r2SCAN run on WMnP (P2_1/m) finished: largest spin magnetic moment in an atom-centered sphere = 2.15 Bohr magnetons
r2SCAN run on Hf3S4 (Cmmm) finished: Bader partial charge averaged over Hf sites = 1.89 e, Bader partial charge averaged over S sites = -1.42 e
r2SCAN+rVV10 run on CsCdCmSe3 (Cmcm) finished: formation energy relative to the convex hull = 0.0 meV/atom, E_coh = 3.94 eV per atom, volumetric mass density = 6.33 g/cm³, total magnetization = 0.00 μB per formula unit, DFT+SOC formation energy = -1.537 eV per atom
r2SCAN run on Ni2PdAl3 (P4/mmm) finished: Bader partial charge averaged over Ni sites = -1.88 e, Bader partial charge averaged over Pd sites = -1.72 e, Bader partial charge averaged over Al sites = 1.83 e
r2SCAN+rVV10 run on BaMg2As2 (I4/mmm) finished: Mg–As nearest-neighbor distance = 2.66 Å, Ba–As nearest-neighbor distance = 3.58 Å
r2SCAN run on NaAg2PO4 (I-42m) finished: ab-plane effective electron mass = 0.39 m_0, effective mass of electrons along the crystallographic c axis = 0.56 m_0
r2SCAN+rVV10 run on Ba4PbTeBr2 (P2/m) finished: zz component of the Pb electric-field-gradient tensor in its principal axis system = -8.50 ×10²¹ V/m², Pb-site field-gradient asymmetry parameter = 0.63, zz component of the Te electric-field-gradient tensor in its principal axis system = 5.63 ×10²¹ V/m², Te-site field-gradient asymmetry parameter = 0.81
r2SCAN run on Ag2GeS3 (P21/c) finished: conduction-band density-of-states effective mass = 0.21 m_0, effective density of states in the conduction band at 300 K = 2.5e+18 cm^-3, gap to the next-higher conduction band = 0.92 eV, effective hole mass = 2.1 m_0, hole DOS mass mdh = 3.9 m_0, effective density of states for holes at T = 300 K = 1.9e+20 cm^-3
r2SCAN with spin–orbit coupling run on Tl2BaSe2 (R-3m) finished: r²SCAN bandgap including SOC = 1.61 eV
r2SCAN run on Ca2ScPt4Si3 (P-4m2) finished: Bader partial charge averaged over Ca sites = 1.43 e, Bader partial charge averaged over Sc sites = 1.57 e, Bader partial charge averaged over Pt sites = -1.58 e, Bader partial charge averaged over Si sites = 0.62 e
r2SCAN run on CaRhPt2B (P4/mmm) finished: real dielectric function ε1(633 nm) = 1.8, imaginary part of the dielectric function at 633 nm = 31
r2SCAN run on NbMoPt4 (Pmmm) finished: volume = 15 Å^3/atom